We ran GAM on a neutral Se-site vacancy (next to 2 Sn and 1 Ti) in a sheet of S3 Se1 Sn1 Ti1 (36 atoms per supercell) (remark: doubtful) and found that its electron affinity is 5.40 eV.